Calculated properties

Q: What does r2SCAN on r2SCAN+rVV10 geometries give for a free-standing ZrO₂ slab (parent phase: polar orthorhombic Pca21, orientation: (001), cation layers: 6) (polar axis ∥ c, H₂O coverage of 1 per 27 Å² cell on each face, face signs from as-cut P) (remark: not checked against measurements; the film left that phase as it relaxed, and what it became depends on the search; sensitive to the arrangement of H)?
A: The vacuum-level shift on going from the negatively to the positively polarised face is -0.10 eV.

Q: What does r2SCAN on r2SCAN+rVV10 geometries give for a free-standing HfO₂ slab (parent phase: polar orthorhombic Pca21, orientation: (001), cation layers: 6) (polar axis ∥ c, HCl coverage of 1 per 26 Å² cell on each face, face signs from as-cut P) (remark: not checked against measurements; the film left that phase as it relaxed, and what it became depends on the search; sensitive to the arrangement of H)?
A: The vacuum-level shift on going from the negatively to the positively polarised face is 0.57 eV.

Task: estimate the PBEsol on r2SCAN+rVV10 geometries result for a free-standing Hf₀.₅Zr₀.₅O₂ slab (parent phase: polar orthorhombic Pca21, orientation: (001), cation layers: 6) (polar c axis, alternating Hf and Zr planes, 2 HCl adsorbed on each surface per 26 Å² cell, surfaces labeled by the as-cut polarization) (remark: not checked against measurements; the film left that phase as it relaxed, and what it became depends on the search; sensitive to the arrangement of H).
Answer: vacuum-level shift on going from the negatively to the positively polarised face 0.00 eV